| Compound | Symmetry | System | Method | Remark | Result | measured |
|---|---|---|---|---|---|---|
| monoclinic Mg-Ag-Zn compound Mg5Ag5Zn2 | No. 12 | neutral vacant Mg site (Va_Mg) (site 2 of 3), 36-atom simulation cell | r²SCAN | - | mean outward shift of the defect site's first shell of neighbours -0.094 Å; largest shift of a host atom 0.496 Å | - |
| monoclinic ordered Ge0.375Sn0.375Si0.25 | No. 8 | - | GFN1-xTB (tight binding) | - | longitudinal speed of sound in a polycrystal 4.574 km/s; transverse speed of sound in a polycrystal 2.255 km/s; elastic Debye temperature 253.2 K | - |
| monoclinic Sn2GeSi11 | No. 8 | neutral vacant Si site (Va_Si) (site 11 of 11), vs. pure elements, 42 atoms/cell | HSE06 | doubtful: it includes the strain energy of another functional's geometry | formation energy 3.99 eV | - |
| trigonal BaIrSbO6 | No. 149 | - | r²SCAN | - | net magnetic moment 0.22 μB per atom | - |
| Sb2SSeTe | - | neutral Se-on-S antisite defect (Se_S) (site 2 of 2) in a sheet, 20-atom simulation cell | HSEsol | - | electron affinity 4.57 eV | - |
| tetragonal BeSiSb2 | No. 122 | (110) surface, 12.3 Å thick | r²SCAN | - | ionization potential 4.90 eV | - |
| Ca2MgAsSb | Cmc21 | (100) surface, 8.8 Å film | MS0 | - | theoretical smallest direct gap 1.038 eV | - |
| monoclinic ordered Mg0.5Zn0.5S0.5Se0.5 | No. 8 | Cu at the Zn position (Cu_Zn) (site 1 of 3), 1 of 9 replaced | PBEsol | - | net spin moment of the cell 0.998 μB; largest spin moment on one atom 0.283 μB | - |
| In4NPAs2 | P-42m | S substituting for As, 1 in 8 | PET-OMat-S (machine-learned potential) | - | substitution energy -0.90 eV | - |
| hexagonal Zr-Ga compound Zr2Ga | No. 194 | (10-10) surface, 12.5 Å thick | HSE12s | - | theoretical band gap 0.00 eV | bulk Zr2Ga (C16, I4/mcm): band gap 0 eV (a metal, no gap) |
| cubic Zr-Os-Fe-Sn compound ZrOsFeSn | No. 215 | - | r²SCAN | - | volume 16.0 Å³ per atom | - |
| Ti2RuAu | P4/mmm | (110) surface, 8.6 Å film | HSE06 | - | theoretical band gap 0.00 eV | - |